## Si, Ag_{i} center, [defect] = 1×10²⁰ cm⁻³, q = +1, ignoring scattering from mobile carriers
PBEsol (partly with r2SCAN force constants) + T-matrix and Boltzmann transport results
remark: the same calculation in r2SCAN missed its lab check on dopants that give free carriers
defect contribution to the mean phonon scattering rate at 1 THz: 1.0 ns⁻¹
defect contribution to the mean phonon scattering rate at 1.5 THz: 19 ns⁻¹
defect contribution to the mean phonon scattering rate at 2 THz: 640 ns⁻¹
defect contribution to the mean phonon scattering rate at 3 THz: 49 ns⁻¹
defect contribution to the mean phonon scattering rate at 4 THz: 74 ns⁻¹
defect contribution to the mean phonon scattering rate at 6 THz: 140 ns⁻¹